Computed values

r²SCAN+rVV10 run on ZrO₂ (polar orthorhombic, No. 29) doped with Y and W on 6.25% and 3.12% of the cation sites respectively, zero external stress, random alloy modelled by one Zr₂₉Y₂WO₆₄ SQS finished: mean Bader charge of Y = 2.25 e, mean Bader charge of Zr = 2.69 e, mean Bader charge of W = 3.14 e, mean Bader charge of O = -1.34 e
r²SCAN+rVV10 run on antipolar Pbca phase of HfO₂ with Y substituted on 6.25% of the cation sites and 1.56% of the O sites vacant for charge compensation, -2% biaxial strain relative to the polar phase's (001) plane, lowest-energy orientation for this phase, one Hf₃₀Y₂O₆₃ SQS cell finished: mean Bader charge of Y = 2.25 e, mean Bader charge of Hf = 2.72 e, mean Bader charge of O = -1.37 e